First-principles data

compound, symmetry, functional, E_f [eV per atom]
As2Ba2La5S2Se3, I4/mmm, PBEsol, -1.94